First-principles data

Compound, Case, Theory, Remark, Maxwellian EII rate coefficient at kT_e = 2 eV [m³/s], Maxwellian EII rate coefficient at kT_e = 3 eV [m³/s], Maxwellian EII rate coefficient at kT_e = 5 eV [m³/s], Maxwellian EII rate coefficient at kT_e = 10 eV [m³/s]
gaseous NEt2, name: diethylaminyl radical, binary-encounter-Bethe (BEB) theory on Hartree-Fock orbitals with an ωB97M-V threshold, not checked against measurements, 1.9e-16, 1.7e-15, 1.3e-14, 7.7e-14
gaseous ZnH(NEt2), name: (diethylamido)hydridozinc, binary-encounter-Bethe (BEB) theory on Hartree-Fock orbitals with an ωB97M-V threshold, not checked against measurements, 6.4e-16, 3.9e-15, 2.2e-14, 1.1e-13
gaseous SiMe(OMe), name: methoxo(methyl)silicon, binary-encounter-Bethe (BEB) theory on Hartree-Fock orbitals with an ωB97M-V threshold, not checked against measurements, 4.9e-16, 3e-15, 1.6e-14, 7.7e-14
gaseous SiPhCl3, name: trichloro(phenyl)silane, binary-encounter-Bethe (BEB) theory on Hartree-Fock orbitals with an ωB97M-V threshold, not checked against measurements, 4.7e-16, 4e-15, 2.8e-14, 1.5e-13
gaseous CHCl=CHCl, "name: (Z)-1,2-dichloroethylene", binary-encounter-Bethe (BEB) theory on Hartree-Fock orbitals with an ωB97M-V threshold, not checked against measurements, 2.3e-16, 1.9e-15, 1.3e-14, 7e-14
gaseous In(CH2tBu)Cl2, name: dichloro(neopentyl)indium, binary-encounter-Bethe (BEB) theory on Hartree-Fock orbitals with an ωB97M-V threshold, not checked against measurements, 3.3e-16, 3.3e-15, 2.5e-14, 1.4e-13
gaseous PMe2(SMe), name: (methanethiolato)dimethylphosphine, binary-encounter-Bethe (BEB) theory on Hartree-Fock orbitals with an ωB97M-V threshold, not checked against measurements, 7e-16, 4.6e-15, 2.6e-14, 1.2e-13
gaseous GeH3(NH2), name: aminogermane, binary-encounter-Bethe (BEB) theory on Hartree-Fock orbitals with an ωB97M-V threshold, not checked against measurements, 1.8e-16, 1.5e-15, 1e-14, 5.2e-14
gaseous SiHMeCl, name: chlorohydrido(methyl)silicon, binary-encounter-Bethe (BEB) theory on Hartree-Fock orbitals with an ωB97M-V threshold, not checked against measurements, 3.6e-16, 2.4e-15, 1.4e-14, 7.2e-14
gaseous Co(O2CH), name: (formato)cobalt, binary-encounter-Bethe (BEB) theory on Hartree-Fock orbitals with an ωB97M-V threshold, not checked against measurements; Hartree-Fock's electronic state may differ from DFT's, 3.8e-16, 2.1e-15, 1e-14, 4.8e-14
gaseous Ru(NH2), name: amidoruthenium, binary-encounter-Bethe (BEB) theory on Hartree-Fock orbitals with an ωB97M-V threshold, not checked against measurements; Hartree-Fock's electronic state may differ from DFT's, 9.2e-16, 4.9e-15, 2.2e-14, 8.7e-14
gaseous Ti(vinyl)Cl3, name: trichloro(vinyl)titanium, binary-encounter-Bethe (BEB) theory on Hartree-Fock orbitals with an ωB97M-V threshold, not checked against measurements; Hartree-Fock's electronic state may differ from DFT's, 2.3e-16, 2.4e-15, 1.9e-14, 1.1e-13
gaseous Ir(iPr-amd), "name: (N,N'-diisopropylacetamidinato)iridium", binary-encounter-Bethe (BEB) theory on Hartree-Fock orbitals with an ωB97M-V threshold, not checked against measurements; Hartree-Fock's electronic state may differ from DFT's, 2.8e-15, 1.3e-14, 5.9e-14, 2.5e-13
gaseous Ir(OMe)3, name: trimethoxoiridium, binary-encounter-Bethe (BEB) theory on Hartree-Fock orbitals with an ωB97M-V threshold, not checked against measurements; Hartree-Fock's electronic state may differ from DFT's, 4.9e-16, 3.4e-15, 2.1e-14, 1.1e-13
gaseous SnCl(NMe2), name: chloro(dimethylamido)tin, binary-encounter-Bethe (BEB) theory on Hartree-Fock orbitals with an ωB97M-V threshold, not checked against measurements, 8.6e-16, 5.3e-15, 2.8e-14, 1.2e-13
gaseous SiH2(py), name: dihydrido(pyridine)silicon, binary-encounter-Bethe (BEB) theory on Hartree-Fock orbitals with an ωB97M-V threshold, not checked against measurements, 1.7e-15, 8.1e-15, 3.5e-14, 1.4e-13
gaseous Y(SH)2, name: bis(sulfanyl)yttrium, binary-encounter-Bethe (BEB) theory on Hartree-Fock orbitals with an ωB97M-V threshold, not checked against measurements; Hartree-Fock's electronic state may differ from DFT's, 1.7e-15, 8.1e-15, 3.5e-14, 1.3e-13
gaseous MoCl4(PMe3), name: tetrachloro(trimethylphosphine)molybdenum, binary-encounter-Bethe (BEB) theory on Hartree-Fock orbitals with an ωB97M-V threshold, not checked against measurements; Hartree-Fock's electronic state may differ from DFT's, 7e-16, 5.4e-15, 3.6e-14, 1.9e-13
gaseous ReF5, name: rhenium pentafluoride, binary-encounter-Bethe (BEB) theory on Hartree-Fock orbitals with an ωB97M-V threshold, not checked against measurements; Hartree-Fock's electronic state may differ from DFT's, 3.9e-17, 4e-16, 3.8e-15, 3.1e-14
gaseous SnH3Cl, name: chlorotrihydridotin, binary-encounter-Bethe (BEB) theory on Hartree-Fock orbitals with an ωB97M-V threshold, not checked against measurements, 1.9e-16, 1.8e-15, 1.3e-14, 6.5e-14
gaseous GeMe(NMe2), name: (dimethylamido)(methyl)germanium, binary-encounter-Bethe (BEB) theory on Hartree-Fock orbitals with an ωB97M-V threshold, not checked against measurements, 6.9e-16, 4.3e-15, 2.3e-14, 1.1e-13
gaseous Ta(SiH3)Cl4, name: tetrachloro(silyl)tantalum, binary-encounter-Bethe (BEB) theory on Hartree-Fock orbitals with an ωB97M-V threshold, not checked against measurements; Hartree-Fock's electronic state may differ from DFT's, 3.4e-16, 3.2e-15, 2.4e-14, 1.3e-13
gaseous SeBr4, name: selenium tetrabromide, binary-encounter-Bethe (BEB) theory on Hartree-Fock orbitals with an ωB97M-V threshold, not checked against measurements, 6.4e-16, 5.1e-15, 3.2e-14, 1.5e-13
gaseous S3, name: trisulfur, binary-encounter-Bethe (BEB) theory on Hartree-Fock orbitals with an ωB97M-V threshold, not checked against measurements, 4.3e-16, 3.2e-15, 1.8e-14, 8.5e-14
gaseous Ru(MeCp)2, name: bis(methylcyclopentadienyl)ruthenium, binary-encounter-Bethe (BEB) theory on Hartree-Fock orbitals with an ωB97M-V threshold, not checked against measurements; Hartree-Fock's electronic state may differ from DFT's, 1.7e-15, 1e-14, 5.2e-14, 2.4e-13
gaseous Al(NMe2)3, name: tris(dimethylamido)aluminium, binary-encounter-Bethe (BEB) theory on Hartree-Fock orbitals with an ωB97M-V threshold, not checked against measurements, 1.1e-15, 6.6e-15, 3.7e-14, 1.8e-13
gaseous AsI2, name: arsenic diiodide, binary-encounter-Bethe (BEB) theory on Hartree-Fock orbitals with an ωB97M-V threshold, not checked against measurements, 8.8e-16, 5.9e-15, 3.2e-14, 1.3e-13
gaseous NbF5, name: niobium pentafluoride, binary-encounter-Bethe (BEB) theory on Hartree-Fock orbitals with an ωB97M-V threshold, not checked against measurements; Hartree-Fock's electronic state may differ from DFT's, 1e-17, 2.1e-16, 2.9e-15, 2.7e-14
gaseous HfHCl3, name: trichlorohydridohafnium, binary-encounter-Bethe (BEB) theory on Hartree-Fock orbitals with an ωB97M-V threshold, not checked against measurements; Hartree-Fock's electronic state may differ from DFT's, 1.5e-16, 1.8e-15, 1.5e-14, 8.6e-14
gaseous Nb(NtBu)Br3, name: tribromo(tert-butylimido)niobium, binary-encounter-Bethe (BEB) theory on Hartree-Fock orbitals with an ωB97M-V threshold, not checked against measurements; Hartree-Fock's electronic state may differ from DFT's, 6e-16, 5.3e-15, 3.6e-14, 1.9e-13
gaseous GaMe2(NHMe), name: dimethyl(methylamido)gallium, binary-encounter-Bethe (BEB) theory on Hartree-Fock orbitals with an ωB97M-V threshold, not checked against measurements, 4.4e-16, 3.1e-15, 1.9e-14, 9.8e-14
gaseous OsH, name: osmium monohydride, binary-encounter-Bethe (BEB) theory on Hartree-Fock orbitals with an ωB97M-V threshold, not checked against measurements; Hartree-Fock's electronic state may differ from DFT's, 4.3e-16, 2.7e-15, 1.4e-14, 5.8e-14